FePt$_3$Pd$_3$ (Cm, no. 8), on the lattice of FeCo3Pd3 by hybrid DFT (HSE06) → calculated band gap 0.00 eV
Sr3Ta2TiO9 (P-3m1), -1.6% uniaxial strain along [11-20] by hybrid DFT (HSE06) → calculated band gap 0.00 eV